Simulation summary

- C<sub>16</sub>H<sub>15</sub>BrN<sub>2</sub>S<sub>2</sub> (P-1, no. 2): r2SCAN + SOC valence-band spin-splitting energy 0.00 meV, valence-band spin-splitting coefficient α 0.00 eV Å, spin splitting Δ<sub>CB</sub> 0.00 meV, SOC-induced spin-splitting parameter α (conduction band) 0.00 eV Å
- RhIr(BO<sub>3</sub>)<sub>2</sub> (R-3, no. 148): r2SCAN + SOC valence-band spin-splitting energy 0.00 meV, valence-band spin-splitting coefficient α 0.00 eV Å, spin splitting Δ<sub>CB</sub> 0.00 meV, SOC-induced spin-splitting parameter α (conduction band) 0.00 eV Å